First-principles data

compound; system; theory; remark; O 1s binding energy shift in the initial-state approximation, relative to the O mean in the pristine film [eV]; ΔEB(O 1s, initial state) with respect to the same site in the defect-free cell [eV]
low-density amorphous structure of InGaZnO4 at 5.53 grams per cubic centimetre; "O atom (bonded to 2 In, 1 Ga and 1 Zn; to 1 In, 1 Ga and 2 Zn without the defect; 3.09 Å from the defect) at an O vacancy holding one H (charge -1; as H on metal; the missing O was bonded to 1 In and 2 Zn; nearest metals Zn at 1.2 Å, In at 1.9 Å, Zn at 2.1 Å, Ga at 3.1 Å and Zn at 3.7 Å)"; r2SCAN; "not checked against measurements; a learned potential made the glass; metals trap two of the electrons, and in HSE06 such forms are almost never as stable as charge +1; includes a lasting rearrangement of the glass; without the cell's charged background, about 0.2 eV higher per unit of positive charge; with the core hole its sign may differ"; 0.23; -0.17